Relaxed structures from a DFT study of these cases:
- solid Lu(C13H32N3Si2)(hmds)2 (C13H32N3Si2 has SMILES CC(C)N=C([N-]C(C)C)N([Si](C)(C)C)[Si](C)(C)C); molecular crystal, hypothetical packing copied from the Ce analogue
- gaseous Lu(C13H32N3Si2)(hmds)2 (C13H32N3Si2 has SMILES CC(C)N=C([N-]C(C)C)N([Si](C)(C)C)[Si](C)(C)C); hypothetical packing copied from the Ce analogue

They can include metastable forms, forms that only their symmetry keeps from distorting, and reference structures, such as a clean host or a free molecule. Many lattices were held, and may come from another functional.

The crystal (LuSi6C25H68N5), relaxed in rev-vdW-DF2 with the lattice free:
{"group": "P2_1/c", "cell": {"a": 8.869, "b": 17.458, "c": 26.532, "beta": 107.35}, "sites": [["C", "4e", 0.0014, 0.6426, 0.7641], ["C", "4e", 0.002, 0.1357, 0.3238], ["C", "4e", 0.0383, 0.0676, 0.767], ["C", "4e", 0.0746, 0.1513, 0.0894], ["C", "4e", 0.0766, 0.0987, 0.4405], ["C", "4e", 0.0818, 0.6432, 0.3222], ["C", "4e", 0.1023, 0.1826, 0.9044], ["C", "4e", 0.1604, 0.1382, 0.5861], ["C", "4e", 0.1668, 0.7287, 0.9034], ["C", "4e", 0.1694, 0.6681, 0.7678], ["C", "4e", 0.1953, 0.5055, 0.8711], ["C", "4e", 0.1968, 0.2394, 0.7343], ["C", "4e", 0.2077, 0.0177, 0.9214], ["C", "4e", 0.3015, 0.5607, 0.556], ["C", "4e", 0.3398, 0.6322, 0.6633], ["C", "4e", 0.3441, 0.714, 0.0611], ["C", "4e", 0.3463, 0.0825, 0.2606], ["C", "4e", 0.3559, 0.0967, 0.6974], ["C", "4e", 0.3875, 0.1424, 0.997], ["C", "4e", 0.3973, 0.5477, 0.0868], ["C", "4e", 0.4013, 0.1605, 0.246], ["C", "4e", 0.4197, 0.6675, 0.2307], ["C", "4e", 0.4493, 0.2329, 0.6381], ["C", "4e", 0.4821, 0.5133, 0.3469], ["C", "4e", 0.4962, 0.1154, 0.5031], ["H", "4e", 0.0055, 0.1326, 0.6955], ["H", "4e", 0.0057, 0.593, 0.3083], ["H", "4e", 0.021, 0.1645, 0.9266], ["H", "4e", 0.0216, 0.0736, 0.8064], ["H", "4e", 0.0244, 0.6188, 0.4371], ["H", "4e", 0.0318, 0.1772, 0.8623], ["H", "4e", 0.0364, 0.567, 0.0709], ["H", "4e", 0.0398, 0.5212, 0.754], ["H", "4e", 0.0434, 0.1424, 0.2888], ["H", "4e", 0.0515, 0.6904, 0.1694], ["H", "4e", 0.0523, 0.1566, 0.4527], ["H", "4e", 0.0595, 0.1038, 0.5894], ["H", "4e", 0.0813, 0.5362, 0.8608], ["H", "4e", 0.0957, 0.5938, 0.1871], ["H", "4e", 0.1006, 0.6716, 0.2876], ["H", "4e", 0.116, 0.1814, 0.555], ["H", "4e", 0.1254, 0.1872, 0.0644], ["H", "4e", 0.1277, 0.2437, 0.9144], ["H", "4e", 0.1284, 0.0121, 0.9463], ["H", "4e", 0.1378, 0.6997, 0.9361], ["H", "4e", 0.1406, 0.0027, 0.8806], ["H", "4e", 0.1555, 0.0699, 0.4755], ["H", "4e", 0.1617, 0.0505, 0.7726], ["H", "4e", 0.1655, 0.1097, 0.1103], ["H", "4e", 0.1765, 0.6839, 0.7285], ["H", "4e", 0.1975, 0.6219, 0.3467], ["H", "4e", 0.2016, 0.528, 0.5621], ["H", "4e", 0.2026, 0.6847, 0.8796], ["H", "4e", 0.2054, 0.7179, 0.7939], ["H", "4e", 0.2183, 0.075, 0.2426], ["H", "4e", 0.2277, 0.6948, 0.0355], ["H", "4e", 0.239, 0.0997, 0.5725], ["H", "4e", 0.2479, 0.5142, 0.8388], ["H", "4e", 0.2534, 0.613, 0.5336], ["H", "4e", 0.2552, 0.6216, 0.7832], ["H", "4e", 0.2603, 0.0551, 0.6952], ["H", "4e", 0.2609, 0.6772, 0.6407], ["H", "4e", 0.266, 0.5902, 0.6763], ["H", "4e", 0.2706, 0.7345, 0.4209], ["H", "4e", 0.2734, 0.5328, 0.9068], ["H", "4e", 0.2853, 0.5343, 0.0561], ["H", "4e", 0.3027, 0.5249, 0.4354], ["H", "4e", 0.3121, 0.128, 0.022], ["H", "4e", 0.3292, 0.7276, 0.0999], ["H", "4e", 0.3534, 0.5251, 0.5312], ["H", "4e", 0.3594, 0.6223, 0.2464], ["H", "4e", 0.3685, 0.5589, 0.1238], ["H", "4e", 0.37, 0.1644, 0.2026], ["H", "4e", 0.3721, 0.0784, 0.3038], ["H", "4e", 0.3762, 0.7328, 0.5446], ["H", "4e", 0.3769, 0.7234, 0.2398], ["H", "4e", 0.3845, 0.611, 0.9686], ["H", "4e", 0.3848, 0.6616, 0.1873], ["H", "4e", 0.3969, 0.508, 0.3072], ["H", "4e", 0.4047, 0.1148, 0.7388], ["H", "4e", 0.4065, 0.218, 0.1116], ["H", "4e", 0.4073, 0.0353, 0.2471], ["H", "4e", 0.4156, 0.0462, 0.1569], ["H", "4e", 0.4164, 0.2039, 0.0019], ["H", "4e", 0.4188, 0.6593, 0.6989], ["H", "4e", 0.426, 0.5478, 0.3712], ["H", "4e", 0.4333, 0.0615, 0.5049], ["H", "4e", 0.4335, 0.1619, 0.5166], ["H", "4e", 0.4498, 0.0663, 0.686], ["H", "4e", 0.4644, 0.7455, 0.3258], ["H", "4e", 0.4723, 0.0037, 0.5928], ["H", "4e", 0.4876, 0.6942, 0.8817], ["H", "4e", 0.4991, 0.1103, 0.0122], ["Lu", "4e", 0.2795, 0.2405, 0.8411], ["N", "4e", 0.1125, 0.202, 0.7609], ["N", "4e", 0.1602, 0.2374, 0.6783], ["N", "4e", 0.3234, 0.2227, 0.2657], ["N", "4e", 0.3255, 0.1569, 0.3909], ["N", "4e", 0.3944, 0.1396, 0.8831], ["Si", "4e", 0.0003, 0.7095, 0.3632], ["Si", "4e", 0.1623, 0.0988, 0.3833], ["Si", "4e", 0.2811, 0.1791, 0.6511], ["Si", "4e", 0.2854, 0.1186, 0.9255], ["Si", "4e", 0.4505, 0.583, 0.6219], ["Si", "4e", 0.4917, 0.6344, 0.0657]]}

A free molecule (25 C, 68 H, 1 Lu, 5 N and 6 Si atoms), relaxed in rev-vdW-DF2:
105
pbc="F F F"
H 1.822 -1.855 2.983
H 2.056 -0.658 4.286
H 2.691 -0.339 2.654
H 1.454 1.871 2.586
H 0.824 1.574 4.227
H -0.294 1.941 2.88
H -1.275 -1.719 -2.779
H -2.483 -2.985 -2.438
H -0.919 -2.971 -1.574
H -3.881 0.105 -0.764
H -4.222 -1.182 -1.953
H -3.008 0.07 -2.312
H -0.274 -0.516 3.466
H -2.811 -2.106 -0.142
H -2.437 1.534 2.902
H -4.152 1.551 2.436
H -2.899 1.307 1.197
H -3.617 -2.107 4.672
H -4.329 -0.486 4.776
H -2.569 -0.689 4.942
H -4.928 -1.259 0.673
H -5.749 -0.929 2.212
H -5.009 -2.518 1.928
H -0.518 -4.045 0.282
H 0.366 -4.768 1.644
H 0.764 -3.122 1.103
H -3.626 -4.049 3.132
H -2.53 -5.343 2.615
H -3.313 -4.31 1.396
H 0.264 -2.704 4.352
H -0.44 -4.331 4.456
H -1.391 -2.921 4.968
H 1.868 -2.15 -5.054
H 0.71 -1.059 -5.842
H 0.177 -2.112 -4.507
H -0.897 0.635 -2.974
H -0.438 1.265 -4.548
H 0.212 2.038 -3.092
H 3.244 1.653 -3.799
H 2.479 1.399 -5.387
H 3.678 0.236 -4.777
H 4.116 -1.136 0.292
H 3.926 -2.906 0.293
H 2.556 -1.867 0.733
H 1.262 -3.82 -1.438
H 2.853 -4.431 -1.946
H 1.751 -3.709 -3.144
H 4.279 -1.962 -3.866
H 5.179 -2.622 -2.485
H 4.976 -0.861 -2.655
H -2.149 2.807 -2.411
H -3.135 3.578 -1.146
H -2.432 1.973 -0.867
H 0.422 5.957 -1.199
H -1.275 5.94 -1.721
H -0.047 5.049 -2.656
H -1.564 3.564 1.763
H -2.032 5.128 1.061
H -0.373 4.88 1.659
H 3.525 4.658 1.279
H 2.069 4.021 2.087
H 1.938 5.385 0.954
H 2.82 3.501 -2.735
H 4.092 4.185 -1.693
H 2.583 5.085 -1.969
H 2.872 1.044 0.846
H 4.279 1.999 0.409
H 3.447 1.072 -0.851
N -1.823 -1.549 1.964
N 0.193 -0.295 1.435
N -1.306 -0.65 -0.236
N 1.804 -0.626 -2.058
N 0.616 2.684 -0.55
C 1.848 -0.779 3.211
C 0.63 1.412 3.154
C -1.718 -2.337 -1.982
C -3.425 -0.562 -1.511
C 0.532 -0.086 2.844
C -2.34 -1.45 -0.897
C -3.18 1.071 2.234
C -3.458 -1.051 4.403
C -4.883 -1.439 1.756
C -0.064 -3.828 1.261
C -2.851 -4.311 2.396
C -0.665 -3.276 4.221
C 1.007 -1.487 -4.87
C -0.043 1.062 -3.538
C 2.841 0.887 -4.479
C 3.419 -1.955 0.055
C 2.114 -3.627 -2.108
C 4.472 -1.832 -2.789
C -2.241 2.957 -1.324
C -0.365 5.322 -1.636
C -1.21 4.395 1.134
C 2.455 4.429 1.14
C 3.001 4.078 -1.815
C -0.985 -0.837 1.061
Si -3.311 -0.771 2.548
Si -1.345 -3.186 2.469
C 3.284 1.692 0.047
Si 1.455 -0.102 -3.667
Si 2.893 -1.941 -1.757
Si -0.717 3.79 -0.587
Si 2.235 3.238 -0.309
Lu 0.592 0.503 -0.638
